- Sn₂Ge₅Si (P3m1, No. 156): LDA (remark: doubtful: it includes the strain energy of another functional's geometry) energy of formation 0.1 eV/atom
- Ca₂ZrTiO₆ (I4/m, No. 87): r2SCAN energy of formation -3.5 eV/atom
- CsHf2P2 (I4/mmm): MS2 (remark: doubtful: it includes the strain energy of another functional's geometry) energy of formation -0.7 eV/atom
- Li2GeWO6 (P4/m): WC (remark: doubtful: it includes the strain energy of another functional's geometry) energy of formation -2.0 eV/atom
- Cu₂MgSiO₄ (P3̄m1, No. 164): rVV10 (remark: doubtful: it includes the strain energy of another functional's geometry) energy of formation -1.5 eV/atom
- CuZr (Cmcm, No. 63): PBEsol energy of formation -0.1 eV/atom
- Er2Mn2O7 (Fd-3m): PBE+U energy of formation -2.9 eV/atom
- PdSi₂ (P6₃/mmc, No. 194): TPSS (remark: doubtful: it includes the strain energy of another functional's geometry) energy of formation 0.1 eV/atom